First-principles data

Formula & Space group & Theory & Result \\
\hline
Pr$_9$Sb$_5$O$_5$ & #85 & r²SCAN+rVV10 & mean Bader basin volume (Pr) 21.3 Å³; mean Bader basin volume (Sb) 45.2 Å³; mean Bader basin volume (O) 14.4 Å³ \\
Ba$_6$IrAgAu$_2$ intermetallic & #146 & r2SCAN & mean Bader basin volume (Ba) 39.0 Å³; mean Bader basin volume (Ir) 46.1 Å³; mean Bader basin volume (Ag) 49.4 Å³; mean Bader basin volume (Au) 48.7 Å³ \\
Hf8C2O & C2/m & r2SCAN & mean Bader basin volume (Hf) 18.9 Å³; mean Bader basin volume (C) 14.3 Å³; mean Bader basin volume (O) 10.1 Å³ \\
La5Ru2Au & I4/mcm & r2SCAN & mean Bader basin volume (La) 25.7 Å³; mean Bader basin volume (Ru) 27.0 Å³; mean Bader basin volume (Au) 37.7 Å³ \\
Ni$_3$Pd$_{13}$ intermetallic & #38 & r2SCAN & mean Bader basin volume (Ni) 11.2 Å³; mean Bader basin volume (Pd) 15.1 Å³ \\
C$_{13}$H$_{10}$N$_4$ & #9 & r²SCAN+rVV10 & mean Bader basin volume (C) 10.0 Å³; mean Bader basin volume (H) 6.4 Å³; mean Bader basin volume (N) 17.9 Å³ \\
magnesium beryllium hydride (MgBeH$_4$) & #141 & r2SCAN & mean Bader basin volume (Mg) 5.5 Å³; mean Bader basin volume (Be) 2.0 Å³; mean Bader basin volume (H) 10.4 Å³ \\
Ca2GeSe4 & P21 & r²SCAN+rVV10 & mean Bader basin volume (Ca) 14.3 Å³; mean Bader basin volume (Ge) 14.6 Å³; mean Bader basin volume (Se) 34.4 Å³ \\
lanthanum rhodium iridium telluride (La$_6$Rh$_2$IrTe$_3$) & #12 & r²SCAN+rVV10 & mean Bader basin volume (La) 23.1 Å³; mean Bader basin volume (Rh) 31.6 Å³; mean Bader basin volume (Ir) 33.2 Å³; mean Bader basin volume (Te) 41.1 Å³ \\
γ-tantalum oxynitride & - & r2SCAN & mean Bader basin volume (Ta) 9.8 Å³; mean Bader basin volume (O) 15.1 Å³; mean Bader basin volume (N) 14.9 Å³ \\
VSiF$_6$ & #148 & r²SCAN+U & mean Bader basin volume (V) 10.5 Å³; mean Bader basin volume (Si) 2.3 Å³; mean Bader basin volume (F) 13.2 Å³ \\
Na$_2$SbBr$_5$ & #5 & r²SCAN+rVV10 & mean Bader basin volume (Na) 9.5 Å³; mean Bader basin volume (Sb) 21.0 Å³; mean Bader basin volume (Br) 41.2 Å³ \\
cesium sodium barium iodide (CsNaBa$_2$I$_6$) & #146 & r²SCAN+rVV10 & mean Bader basin volume (Cs) 41.0 Å³; mean Bader basin volume (Na) 11.0 Å³; mean Bader basin volume (Ba) 30.0 Å³; mean Bader basin volume (I) 61.1 Å³ \\
europium(II) carbonate (EuCO$_3$) & #62 & r2SCAN & mean Bader basin volume (Eu) 18.2 Å³; mean Bader basin volume (C) 2.9 Å³; mean Bader basin volume (O) 14.3 Å³ \\
silver platinum rhodium oxide (AgPtRhO$_4$) & #74 & r2SCAN & mean Bader basin volume (Ag) 19.9 Å³; mean Bader basin volume (Pt) 13.5 Å³; mean Bader basin volume (Rh) 12.6 Å³; mean Bader basin volume (O) 10.5 Å³ \\
Ba$_2$Pd$_5$In$_4$ intermetallic & #69 & r2SCAN & mean Bader basin volume (Ba) 27.6 Å³; mean Bader basin volume (Pd) 23.9 Å³; mean Bader basin volume (In) 22.0 Å³ \\
HoCrTeO$_6$ & #163 & r²SCAN+U & mean Bader basin volume (Ho) 13.4 Å³; mean Bader basin volume (Cr) 7.7 Å³; mean Bader basin volume (Te) 8.4 Å³; mean Bader basin volume (O) 13.3 Å³ \\
YGeSe & #139 & r2SCAN & mean Bader basin volume (Y) 15.1 Å³; mean Bader basin volume (Ge) 24.3 Å³; mean Bader basin volume (Se) 28.6 Å³ \\
KUO$_2$(NO$_3$)$_3$ & #15 & r2SCAN & mean Bader basin volume (K) 21.2 Å³; mean Bader basin volume (U) 14.7 Å³; mean Bader basin volume (N) 6.0 Å³; mean Bader basin volume (O) 15.9 Å³ \\
La$_5$CuPb$_3$ intermetallic & #193 & r2SCAN & mean Bader basin volume (La) 26.6 Å³; mean Bader basin volume (Cu) 25.4 Å³; mean Bader basin volume (Pb) 44.0 Å³ \\
hexagonal perovskite rubidium magnesium hydride & #194 & r2SCAN & mean Bader basin volume (Rb) 25.0 Å³; mean Bader basin volume (Mg) 6.1 Å³; mean Bader basin volume (H) 13.4 Å³ \\
La$_2$AuAl$_7$ intermetallic & #115 & r2SCAN & mean Bader basin volume (La) 23.5 Å³; mean Bader basin volume (Au) 31.1 Å³; mean Bader basin volume (Al) 18.8 Å³ \\
barium strontium yttrium oxide (BaSr$_2$Y$_6$O$_{12}$) & #174 & r2SCAN & mean Bader basin volume (Ba) 23.8 Å³; mean Bader basin volume (Sr) 16.3 Å³; mean Bader basin volume (Y) 12.5 Å³; mean Bader basin volume (O) 15.3 Å³ \\
Ca$_3$In$_2$Ge$_3$O$_{12}$ garnet & - & r2SCAN & mean Bader basin volume (Ca) 11.6 Å³; mean Bader basin volume (In) 11.2 Å³; mean Bader basin volume (Ge) 8.0 Å³; mean Bader basin volume (O) 14.1 Å³ \\
Hg2GeO4 & Fddd & r2SCAN & mean Bader basin volume (Hg) 20.0 Å³; mean Bader basin volume (Ge) 8.0 Å³; mean Bader basin volume (O) 13.9 Å³ \\
La$_2$Mo$_2$Si$_2$C & #12 & r2SCAN & mean Bader basin volume (La) 21.5 Å³; mean Bader basin volume (Mo) 17.9 Å³; mean Bader basin volume (Si) 21.8 Å³; mean Bader basin volume (C) 14.3 Å³ \\
rubidium lithium neptunium sulfide (Rb$_2$LiNp$_2$S$_6$) & #12 & r²SCAN+rVV10 & mean Bader basin volume (Rb) 28.3 Å³; mean Bader basin volume (Li) 4.2 Å³; mean Bader basin volume (Np) 18.6 Å³; mean Bader basin volume (S) 33.5 Å³ \\
C$_{15}$H$_{17}$N$_3$O$_2$ & #2 & r²SCAN+rVV10 & mean Bader basin volume (C) 9.2 Å³; mean Bader basin volume (H) 6.5 Å³; mean Bader basin volume (O) 18.2 Å³; mean Bader basin volume (N) 10.5 Å³ \\
Nb2BeB & Amm2 & r2SCAN & mean Bader basin volume (Nb) 14.7 Å³; mean Bader basin volume (Be) 5.3 Å³; mean Bader basin volume (B) 14.3 Å³ \\
C$_7$H$_{13}$NO$_2$ & #2 & r²SCAN+rVV10 & mean Bader basin volume (C) 7.3 Å³; mean Bader basin volume (H) 5.5 Å³; mean Bader basin volume (O) 16.8 Å³; mean Bader basin volume (N) 12.6 Å³ \\
NaSbF6 & Fm-3m & r2SCAN & mean Bader basin volume (Na) 8.2 Å³; mean Bader basin volume (Sb) 8.1 Å³; mean Bader basin volume (F) 17.3 Å³ \\
Y$_4$NiGa$_3$ intermetallic & #25 & r2SCAN & mean Bader basin volume (Y) 17.9 Å³; mean Bader basin volume (Ni) 26.0 Å³; mean Bader basin volume (Ga) 28.7 Å³ \\